DFT results

TmAgGe (P-62m)
functional: r2SCAN
field gradient Vzz (Ag): -1.62 ×10²¹ V/m²
field gradient's asymmetry (Ag): 0.12

BaSrPd2In2 (P-3m1)
functional: r2SCAN
field gradient Vzz (Ba): -8.87 ×10²¹ V/m²
field gradient's asymmetry (Ba): 0.00
quadrupole coupling size (Ba): 50.6 MHz
highest NQR line (Ba): 25.3 MHz
field gradient Vzz (Sr): -2.38 ×10²¹ V/m²
field gradient's asymmetry (Sr): 0.00

GaHfTe (P4/nmm)
functional: r2SCAN
field gradient Vzz (Ga): -9.65 ×10²¹ V/m²
field gradient's asymmetry (Ga): 0.00
quadrupole coupling size (Ga): 39.9 MHz
highest NQR line (Ga): 19.9 MHz
field gradient Vzz (Hf): -2.09 ×10²¹ V/m²
field gradient's asymmetry (Hf): 0.00

LaAt4 (P-1)
functional: r2SCAN+rVV10
field gradient Vzz (La): -4.83 ×10²¹ V/m²
field gradient's asymmetry (La): 0.44
quadrupole coupling size (La): 24.0 MHz
highest NQR line (La): 5.05 MHz

Mn2IrGe (P4/mmm)
functional: r2SCAN
field gradient Vzz (Mn): -4.51 ×10²¹ V/m²
field gradient's asymmetry (Mn): 0.76
quadrupole coupling size (Mn): 36.0 MHz
highest NQR line (Mn): 9.90 MHz
field gradient Vzz (Ge): -2.48 ×10²¹ V/m²
field gradient's asymmetry (Ge): 0.00

RaAl2Si2O8 (P-3)
functional: r2SCAN
field gradient Vzz (Ra): 11.6 ×10²¹ V/m²
field gradient's asymmetry (Ra): 0.00
field gradient Vzz (Al): -0.80 ×10²¹ V/m²
field gradient's asymmetry (Al): 0.00
quadrupole coupling size (Al): 2.84 MHz
highest NQR line (Al): 0.853 MHz

WNi2Rh (Pmmn)
functional: r2SCAN
field gradient Vzz (W): 7.90 ×10²¹ V/m²
field gradient's asymmetry (W): 0.70
field gradient Vzz (Ni): 1.27 ×10²¹ V/m²
field gradient's asymmetry (Ni): 0.28
quadrupole coupling size (Ni): 4.97 MHz
highest NQR line (Ni): 2.52 MHz

CsCeMo2O8 (P-3m1)
functional: r2SCAN+U
field gradient Vzz (Cs): -5.00 ×10²¹ V/m²
field gradient's asymmetry (Cs): 0.00
quadrupole coupling size (Cs): 0.415 MHz
highest NQR line (Cs): 0.089 MHz
field gradient Vzz (Mo): 0.57 ×10²¹ V/m²
field gradient's asymmetry (Mo): 0.00

C5H5ClCuN3O2 (P21/c)
functional: r2SCAN+rVV10
field gradient Vzz (Cu): -7.36 ×10²¹ V/m²
field gradient's asymmetry (Cu): 0.83
quadrupole coupling size (Cu): 39.1 MHz
highest NQR line (Cu): 21.7 MHz
field gradient Vzz (Cl): 5.67 ×10²¹ V/m²
field gradient's asymmetry (Cl): 0.89

FrAs2S4 (P-1)
functional: r2SCAN+rVV10
field gradient Vzz (Fr): -12.2 ×10²¹ V/m²
field gradient's asymmetry (Fr): 0.69

Ti2Ni2Ga (Immm)
functional: r2SCAN
field gradient Vzz (Ti): -0.60 ×10²¹ V/m²
field gradient's asymmetry (Ti): 0.16
quadrupole coupling size (Ti): 3.60 MHz
highest NQR line (Ti): 0.770 MHz
field gradient Vzz (Ni): -4.90 ×10²¹ V/m²
field gradient's asymmetry (Ni): 0.95

RbLaZnTe3 (Cmcm)
functional: r2SCAN+rVV10
field gradient Vzz (Rb): -0.39 ×10²¹ V/m²
field gradient's asymmetry (Rb): 0.49
quadrupole coupling size (Rb): 1.26 MHz
highest NQR line (Rb): 0.654 MHz
field gradient Vzz (La): 4.07 ×10²¹ V/m²
field gradient's asymmetry (La): 0.08